Simulation summary

compound, space group, experiment, theory, calculated Eg [eV]
trigonal SrCmAtO6, "P-31c, No. 163", -, DFT (r2SCAN), 0.63
tetragonal Nb1 Ti2, "I4/mmm, No. 139", "Nb1 Ti2 (phase not stated): band gap 0 eV (a metal, no gap)", DFT (r2SCAN), 0.00
Ca2MgRh3As4, P-4m2, -, DFT (r2SCAN), 0.00
triclinic C10H12N2O8S2, "P-1, No. 2", -, hybrid DFT (HSE06), 5.06
K2Ni(NO3)4, Cc, -, hybrid DFT (HSE06), 4.96
orthorhombic Ni1 Pt1, "Pmmm, No. 47", "Pt0.5Ni0.5 (alloy, disordered fcc, Fm-3m): band gap 0 eV (a metal, no gap)", hybrid DFT (HSE06), 0.00
monoclinic Na2Cm(CO3)(PO4), "P2_1/m, No. 11", -, DFT (r2SCAN), 3.87
orthorhombic Br5 O1 Te7 W1, "Pcca, No. 54", -, r²SCAN+rVV10, 0.58
LaAuAl4, Cmcm, -, DFT (r2SCAN), 0.00
monoclinic As2 Cl3 P1 Sr6, "C2/m, No. 12", -, r²SCAN+rVV10, 1.60
monoclinic Mg1 Mn1 O6 V2, "Cm, No. 8", -, r²SCAN+U, 1.38
Mn5OF11, P1, -, hybrid DFT (HSE06), 1.46